Crystal  Space group  Theory  Spectral reflectance R(λ) at 450 nm [%]  Spectral reflectance R(λ) at 550 nm [%]  Spectral reflectance R(λ) at 633 nm [%]  Spectral reflectance R(λ) at 650 nm [%]
BaY2Se3  P-3m1  r²SCAN+rVV10  7  10  52  59
Sc2PtZn  P4/mmm  r²SCAN  37  47  56  57
Pr2Co2I  P63/mmc  r²SCAN+rVV10  46  47  45  44
ErIr2Si2  I4/mmm  r²SCAN  45  46  52  52
Sc2ZnGa5  Pbam  r²SCAN  70  70  68  67
ZrVW  Imma  r²SCAN  60  64  61  61
FeGa  R-3m  r²SCAN  52  60  62  62
SrLaTe2  P-3m1  r²SCAN+rVV10  18  12  14  14
Ba2YIrO6  Fm-3m  r²SCAN  24  19  16  15
Y3PtGa3Si2  P-62m  r²SCAN  56  51  52  52
SrMgNi2In4  Amm2  r²SCAN  55  55  56  56
LiPt2CdGa2  P-3m1  r²SCAN  60  76  77  78
SrPd4Sn12  Im-3  r²SCAN  66  67  64  63
MgAgAu  Imm2  r²SCAN  57  88  90  90
LaPt3In3  P63/m  r²SCAN  44  53  55  57
Rh2AgSi  P4/mmm  r²SCAN  47  52  58  58